Calculated properties

Task: estimate the ωB97X-D3(BJ) result for the vapor-phase conversion of Ir(CH2CHCH2)(CO)2 into IrH(CH2CHCH2)(SiHCl2)(CO)2 via SiH2Cl2 oxidative addition.
Answer: activation entropy at 298 K and 1 bar relative to the separated reactants on the singlet surface -170.8 J/(mol K) and zero-point energy correction to the activation enthalpy from separated reactants (singlet pathway) 1.7 kJ mol⁻¹

Task: estimate the ωB97X-D3(BJ) result for the gas-phase reaction Hf(CH3)2Cp2 + Si(OH)(OSiH3)3 → Hf(CH3)Cp2(OH) + Si(CH3)(OSiH3)3 (second reactant: a molecular model of a lone silanol; surface modeled: silica).
Answer: activation entropy at 298 K and 1 bar relative to the separated reactants on the singlet surface -270.6 J/(mol K) and zero-point energy correction to the activation enthalpy from separated reactants (singlet pathway) 17.7 kJ mol⁻¹

Task: estimate the ωB97X-D3(BJ) result for the gas-phase oxidative addition MoCp2 + SiH2Cl2 → MoH(SiHCl2)Cp2 (remark: spin-contaminated).
Answer: activation entropy at 298 K and 1 bar relative to the separated reactants on the singlet surface -184.7 J/(mol K) and zero-point energy correction to the activation enthalpy from separated reactants (singlet pathway) 3.5 kJ mol⁻¹

Task: estimate the ωB97X-D3(BJ) result for the gas-phase reaction MoO2Cl2 + C6H5OH → MoO2(OC6H5)Cl + HCl (second reactant: a molecular model of a phenolic hydroxyl; surface modeled: an oxidised carbon mask, or a resist).
Answer: activation entropy at 298 K and 1 bar relative to the separated reactants on the singlet surface -173.8 J/(mol K) and zero-point energy correction to the activation enthalpy from separated reactants (singlet pathway) -11.7 kJ mol⁻¹

Q: What does ωB97X-D3(BJ) give for the gas-phase formation of SnCl3I and HCl from SnCl4 and HI by protonolysis?
A: The activation entropy at 298 K and 1 bar relative to the separated reactants on the singlet surface is -132.9 J/(mol K) and the zero-point energy correction to the activation enthalpy from separated reactants (singlet pathway) is -2.5 kJ mol⁻¹.

Q: What does ωB97X-D3(BJ) give for the gas-phase reaction Ru(dmbd)(CO)2 + SiH3NHSiH3 → RuH(N(SiH3)2)(dmbd)(CO)2 (second reactant: a molecular model of an imide bridge; surface modeled: silicon nitride; dmbd: 2,3-dimethylbutadiene)?
A: The activation entropy at 298 K and 1 bar relative to the separated reactants on the singlet surface is -214.3 J/(mol K) and the zero-point energy correction to the activation enthalpy from separated reactants (singlet pathway) is -3.1 kJ mol⁻¹.

Task: estimate the ωB97X-D3(BJ) result for the gas-phase reaction CH3CH2SH + Si(OH)3(Si(OH)3) → SiH(OH)3 + Si(OH)3(SCH2CH3) (second reactant: a molecular model of an oxygen vacancy, which is an Si-Si bond; surface modeled: silica).
Answer: activation entropy at 298 K and 1 bar relative to the separated reactants on the singlet surface -187.2 J/(mol K) and zero-point energy correction to the activation enthalpy from separated reactants (singlet pathway) 4.2 kJ mol⁻¹

Task: estimate the ωB97X-D3(BJ) result for the gas-phase formation of SiCl3OCH3 and H2 from SiHCl3 and CH3OH by protonolysis.
Answer: activation entropy at 298 K and 1 bar relative to the separated reactants on the singlet surface -157.6 J/(mol K) and zero-point energy correction to the activation enthalpy from separated reactants (singlet pathway) -5.4 kJ mol⁻¹

Q: What does ωB97X-D3(BJ) give for the gas-phase reaction Ru(C2H5)Cp(CO)2 + C6H5OH → Ru(OC6H5)(C2H5)(CO)2 + CpH (second reactant: a molecular model of a phenolic hydroxyl; surface modeled: an oxidised carbon mask, or a resist)?
A: The activation entropy at 298 K and 1 bar relative to the separated reactants on the singlet surface is -185.5 J/(mol K) and the zero-point energy correction to the activation enthalpy from separated reactants (singlet pathway) is -11.1 kJ mol⁻¹.

Task: estimate the ωB97X-D3(BJ) result for the gas-phase ligand exchange Rh(CH2CHCH2)3 + SiH2Cl2 → RhH(CH2CHCH2)2 + SiHCl2CH2CHCH2.
Answer: activation entropy at 298 K and 1 bar relative to the separated reactants on the singlet surface -178.4 J/(mol K) and zero-point energy correction to the activation enthalpy from separated reactants (singlet pathway) 4.8 kJ mol⁻¹

Task: estimate the ωB97X-D3(BJ) result for the gas-phase reaction Mo(N(CH3)2)4 + cyclo[CH2SiH2CH2SiH2] → Mo(CH2SiH2CH2SiH2N(CH3)2)(N(CH3)2)3 (second reactant: a molecular model of a carbosilane ring of two Si; surface modeled: a low-k organosilicate) (remark: another of the model's groups binds in the highest saddle, which may lie too low).
Answer: activation entropy at 298 K and 1 bar relative to the separated reactants on the singlet surface -221.8 J/(mol K) and zero-point energy correction to the activation enthalpy from separated reactants (singlet pathway) 14.8 kJ mol⁻¹

Q: What does ωB97X-D3(BJ) give for the gas-phase ligand exchange Pt(acac)2 + AlCl3 → Pt(acac)Cl + Al(acac)Cl2 (acac: acetylacetonate)?
A: The activation entropy at 298 K and 1 bar relative to the separated reactants on the singlet surface is -178.2 J/(mol K) and the zero-point energy correction to the activation enthalpy from separated reactants (singlet pathway) is 1.4 kJ mol⁻¹.

Q: What does ωB97X-D3(BJ) give for the gas-phase reaction HfI4 + Si(NH2)(OSiH3)3 → Hf(NHSi(OSiH3)3)I3 + HI (second reactant: a molecular model of an amino group on oxide; surface modeled: silicon oxynitride) (remark: another of the model's groups binds in the highest saddle, which may lie too low)?
A: The activation entropy at 298 K and 1 bar relative to the separated reactants on the singlet surface is -225.9 J/(mol K) and the zero-point energy correction to the activation enthalpy from separated reactants (singlet pathway) is -8.1 kJ mol⁻¹.

Q: What does ωB97X-D3(BJ) give for the formation of MoO(SiH3)(OH)Cl2 from MoO2Cl2 and SiH4 via gas-phase addition?
A: The activation entropy at 298 K and 1 bar relative to the separated reactants on the singlet surface is -140.3 J/(mol K) and the zero-point energy correction to the activation enthalpy from separated reactants (singlet pathway) is 0.3 kJ mol⁻¹.

Q: What does ωB97X-D3(BJ) give for the gas-phase ligand exchange TiI4 + SiCl4 → TiClI3 + SiCl3I?
A: The activation entropy at 298 K and 1 bar relative to the separated reactants on the singlet surface is -165.8 J/(mol K) and the zero-point energy correction to the activation enthalpy from separated reactants (singlet pathway) is 1.1 kJ mol⁻¹.

Q: What does ωB97X-D3(BJ) give for the gas-phase abstraction Ru(CH2CHCHCH2)(PhEt) + OH → Ru(cyclo[C(CH2CH2)CHCHCHCHCH])(CH2CHCHCH2) + H2O (PhEt: ethylbenzene)?
A: The entropy of activation at 298 K and 1 bar (doublet pathway, from separated reactants) is -155.5 J/(mol K) and the vibrational zero-point component of Δ‡H on the doublet PES referenced to the separated reactants is -3.6 kJ mol⁻¹.

Task: estimate the ωB97X-D3(BJ) result for the gas-phase protolysis Ir(EtCp)(cod) + HI → Ir(cod)I + EtCpH (EtCpH: 1-ethylcyclopentadiene, cod: 1,5-cyclooctadiene).
Answer: activation entropy at 298 K and 1 bar relative to the separated reactants on the singlet surface -153.8 J/(mol K) and zero-point energy correction to the activation enthalpy from separated reactants (singlet pathway) 10.1 kJ mol⁻¹

Task: estimate the ωB97X-D3(BJ) result for the formation of W(OH)2Cl4 from WOCl4 and H2O via gas-phase addition.
Answer: activation entropy at 298 K and 1 bar relative to the separated reactants on the singlet surface -145.3 J/(mol K) and zero-point energy correction to the activation enthalpy from separated reactants (singlet pathway) -1.1 kJ mol⁻¹

Q: What does ωB97X-D3(BJ) give for the gas-phase reaction HfCpCl3 + SiH(OSiH3)3 → HfHCpCl2 + SiCl(OSiH3)3 (second reactant: a molecular model of a hydride; surface modeled: silica) (remark: another of the model's groups binds in the highest saddle, which may lie too low)?
A: The activation entropy at 298 K and 1 bar relative to the separated reactants on the singlet surface is -239.7 J/(mol K) and the zero-point energy correction to the activation enthalpy from separated reactants (singlet pathway) is 8.0 kJ mol⁻¹.

Task: estimate the ωB97X-D3(BJ) result for the gas-phase formation of ZrClF3 and HF from ZrF4 and HCl by protonolysis.
Answer: activation entropy at 298 K and 1 bar relative to the separated reactants on the singlet surface -128.1 J/(mol K) and zero-point energy correction to the activation enthalpy from separated reactants (singlet pathway) 1.3 kJ mol⁻¹

Q: What does ωB97X-D3(BJ) give for the bimolecular gas-phase abstraction step H + NbF5 → NbF4 + HF?
A: The entropy of activation at 298 K and 1 bar (doublet pathway, from separated reactants) is -90.6 J/(mol K) and the vibrational zero-point component of Δ‡H on the doublet PES referenced to the separated reactants is 11.2 kJ mol⁻¹.

Task: estimate the ωB97X-D3(BJ) result for the formation of MoH(OH)F4 from MoOF4 and H2 via gas-phase addition.
Answer: activation entropy at 298 K and 1 bar relative to the separated reactants on the singlet surface -108.3 J/(mol K) and zero-point energy correction to the activation enthalpy from separated reactants (singlet pathway) 10.7 kJ mol⁻¹

Task: estimate the ωB97X-D3(BJ) result for the gas-phase reaction Si(CH3)3(NHSi(CH3)3) + Si(O)(OSiH3)3 → Si(CH2)(CH3)2(NHSi(CH3)3) + Si(OH)(OSiH3)3 (second reactant: a molecular model of a non-bridging oxygen, which is an Si-O radical; surface modeled: silica).
Answer: entropy of activation at 298 K and 1 bar (doublet pathway, from separated reactants) -227.5 J/(mol K) and vibrational zero-point component of Δ‡H on the doublet PES referenced to the separated reactants -1.3 kJ mol⁻¹

Q: What does ωB97X-D3(BJ) give for the gas-phase insertion reaction of SiH2 with SiH2Cl2 giving SiH2ClSiH2Cl?
A: The activation entropy at 298 K and 1 bar relative to the separated reactants on the singlet surface is -156.5 J/(mol K) and the zero-point energy correction to the activation enthalpy from separated reactants (singlet pathway) is 10.0 kJ mol⁻¹.